Simulation summary

According to r²SCAN+U shifted to the HSE06 gap, V2MnTl3F9 (P-3m1, no. 164) has a theoretical E_onset − Eg of 1.13 eV, a direct absorption edge (α = 10 μm⁻¹) of 5.66 eV, an α_dir(589 nm) of 0.00 per μm and an ideal solar cell efficiency for a 0.5 μm thick absorber with direct absorption only of 3.6 %.